Calculated properties

Calculations on a neutral Hf vacancy (next to 12 Al and 4 Hf) in Hf3NbAl8 [R3m] (48-atom cell) with r²SCAN yield a mean outward shift of the defect site's first shell of neighbours of 0.012 Å and a largest shift of a host atom of 0.030 Å.
Calculations on BeCdPb2As4 [I-42m, No. 121] with r²SCAN yield a density of 6.552 g/cm³, a mean distance to the nearest neighbour of 2.433 Å, a lattice constant a of 6.044 Å, a lattice constant c of 11.59 Å and a mean distance from Pb to its 4 nearest neighbours of 2.725 Å.
Calculations on BaZn [P63/mmc, No. 194] with r2SCAN+SOC yield a density of states within about 0.2 eV of the Fermi level of 0.793 states/eV per atom.
Calculations on the point defect P_i^{0} in Al8NP7 [P-4m2, No. 115] (64-atom supercell, elemental reference states) with MS2 (remark: doubtful: it includes the strain energy of another functional's geometry) yield a defect formation energy of 3.22 eV.
Calculations on YCo2P2 [P-3m1] with rMS-RPBEl yield a density of states within about 0.4 eV of the Fermi level of 0.658 states/eV per atom.
With GGA-PBEsol, we obtain for C substituting for N (next to 3 Hf, 2 N and 3 Ti) in HfZrTiN3 [P-6m2] (1 in 24) a substitution energy of 1.99 eV.
Calculations on CoPt2Al4 [C2/m, No. 12] with MACE-MPA-0 (machine-learned potential) yield a volume of 14.9 Å³ per atom.
Calculations on Pt7Pd2 [P-31m, No. 162] with r2SCAN+rVV10 yield a density of states within about 0.2 eV of the Fermi level of 1.765 states/eV per atom.